(Zn, Si)-codoped w-AlN with Zn on 8.33% and Si on 8.33% of cation sites, (0001) epitaxial film, +2% biaxial strain, alloy modeled by one Al$_{40}$Zn$_{4}$Si$_{4}$N$_{48}$ SQS by r²SCAN (remark: the same calculation in r2SCAN+rVV10 missed its lab check) => basal-plane high-frequency permittivity ε$_{∞}$,11, 3 ∥ c 4.38, high-frequency dielectric constant parallel to the c axis 4.54
amorphous In-Zn-O with In:Zn = 1:3, O atom (of a hydroxyl; neighbours Zn at 2.16 Å (which has 4 O), In at 2.25 Å (5 O), Zn at 2.26 Å (5 O); H at 0.974 Å; 0.97 Å from the defect) at interstitial H (charge +1; as a hydroxyl; nearest metals Zn at 2.2 Å, Zn at 2.3 Å, In at 2.7 Å, In at 2.8 Å and Zn at 2.9 Å) by HSE06 ΔSCF on r2SCAN geometries (remark: a learned potential made the glass; without the cell's charged background, about 0.2 eV higher per unit of positive charge) => ΔBE(O 1s) relative to the O mean in the defect-free film 1.54 eV
gaseous Ru(CO)2(PH3), name: dicarbonyl(phosphine)ruthenium by ωB97M-V//ωB97X-D3(BJ) => multiplicity of the most stable spin state 1
gaseous Me2S2, name: dimethyl disulfide by binary-encounter-Bethe (BEB) theory on Hartree-Fock orbitals with an ωB97M-V threshold (remark: not checked against measurements) => 10 eV total electron ionisation (EI) cross-section 0.303 Å², 12 eV total electron ionisation (EI) cross-section 1.10 Å², 15 eV total electron ionisation (EI) cross-section 2.59 Å², 20 eV total electron ionisation (EI) cross-section 5.52 Å², 30 eV total electron ionisation (EI) cross-section 9.60 Å², 50 eV total electron ionisation (EI) cross-section 12.7 Å²
the gas-phase dissociative electron attachment e⁻ + Ge(CH2Ph)Cl3 → Ge(CH2Ph)Cl2 + Cl⁻ by r2SCAN-D4//ωB97X-D3(BJ) (remark: not checked against measurements) => thermodynamic energy threshold E$_{thr}$ at 0 K 0.29 eV
gas-phase dissociative electron attachment e⁻ + IrCp(CO)(py) → Ir(CO)(py) + Cp⁻, py: pyridine by PBE0-D3(BJ)//ωB97X-D3(BJ) (remark: not checked against measurements) => thermodynamic energy threshold E$_{thr}$ at 0 K 1.38 eV
baddeleyite-type (P21/c) HfO$_{2}$ with Sn substituting 6.25% of the cations and uncompensated vacancies on 1.56% of the O sites, 0 GPa, Hf$_{30}$Sn$_{2}$O$_{63}$ quasirandom supercell, single configuration by LDA (remark: not checked against measurements) => calculated band gap (counting any defect levels) 2.52 eV
melt-quenched amorphous InGaZnO$_{4}$ (quench rate 270 K/ps), O atom (bonded to 1 In and 2 Ga; 3.38 Å from the defect) at an O vacancy (charge +2; the missing O was bonded to 3 In and 1 Ga; nearest metals In at 2.2 Å, In at 2.3 Å, Ga at 2.3 Å, In at 2.7 Å and In at 3.4 Å) by HSE06 on r2SCAN geometries (remark: such values missed their lab check; a learned potential made the glass; the structure isn't a minimum in HSE06) => ¹⁷O quadrupole coupling C_Q (eQV_zz/h) 6.01 MHz
gaseous PI2, name: phosphorus diiodide by ωB97M-V//ωB97X-D3(BJ) => E(cation, optimized) − E(cation, neutral geometry) -0.09 eV, energy change on structural relaxation of the anion after vertical electron attachment -0.16 eV
CaTl$_{3}$ (space group Pm$\bar{3}$m, #221), structure optimized with r2SCAN by r2SCAN+SOC + Boltzmann transport with a constant mean free path (remark: the same calculation in r2SCAN missed its lab check) => ordinary R$_{H}$ at 295 K (low-field limit, negative if electron-like) -2.48 ×10⁻¹⁰ m³/C
amorphous Ga2O3, O atom (bonded to 3 Ga; 3.45 Å from the defect) (the lower in coupling of 2 such) at an O vacancy holding one H (charge -1; as H on metal; the missing O was bonded to 4 Ga; nearest metals Ga at 1.2 Å, Ga at 1.5 Å, Ga at 3.2 Å, Ga at 3.4 Å and Ga at 3.4 Å) by HSE06 on r2SCAN geometries (remark: such values missed their lab check; a learned potential made the glass; metals trap two of the electrons, and in HSE06 such forms are almost never as stable as charge +1) => ¹⁷O quadrupole coupling C_Q (eQV_zz/h) 4.47 MHz
bare (110) face of tungsten, reaction [C2H5O]* + MoOCl4 → Cl* + [C2H5O]MoOCl3 at a full inhibitor layer of ethanol (bound by EtOH → C2H5O* + ½ H2; 6.7 per nm²), in-plane cell area 1.48 nm² by r2SCAN+rVV10 (remark: not checked against measurements; other bonds change too) => adsorbed-product state energy with respect to the isolated reactants -2.09 eV, reaction energy including product desorption, relative to the separated reactants -0.31 eV
amorphous In-Zn-O with In:Zn = 1:5, In atom (neighbours O at 2.13, 2.13, 2.15, 2.17 and 2.18 Å; nearest metal Zn at 2.97 Å; 5.35 Å from the defect) at an O vacancy (charge +1; the missing O was bonded to 4 Zn; nearest metals Zn at 1.9 Å, Zn at 1.9 Å, Zn at 2.0 Å, Zn at 2.1 Å and Zn at 3.5 Å) by LAK on r2SCAN geometries (remark: a learned potential made the glass; it may ionize in a larger cell; this form is never the stable one in HSE06) => l = 0 component of the spin population in the atom's PAW augmentation sphere 0.001 electrons, n$_{p}$↑ − n$_{p}$↓ within the atomic PAW sphere 0.000 electrons, on-site d spin population (PAW sphere) 0.000 electrons
gaseous BCl(OH)⁻, in loosely held pieces, anion of: chloro(hydroxo)boron by ωB97M-V//ωB97X-D3(BJ) => multiplicity of the most stable spin state 1
TaC (space group Fm$\bar{3}$m, #225), random vacancies on the Ta sublattice, 2.9 defects per 100 lattice sites, i.e. 6% of the Ta sublattice, static lattice, directionally averaged by r2SCAN + Kubo-Greenwood on PBEsol geometries (remark: not checked against measurements) => residual resistivity ρ$_{0}$ 34.4 μΩ-cm, specific residual resistivity of the defects ρ$_{0}$/c 12 μΩ cm per % of sites
WRh$_{3}$ (space group P6$_{3}$/mmc, #194), structure optimized with r2SCAN by GGA-PBEsol => resistivity–mean free path product for transport along a, constant-λ approximation 11.4 ×10⁻¹⁶ Ω m², ρλ along the c axis at constant λ 8.27 ×10⁻¹⁶ Ω m², ρλ (constant λ, from direction-averaged σ) 10.1 ×10⁻¹⁶ Ω m²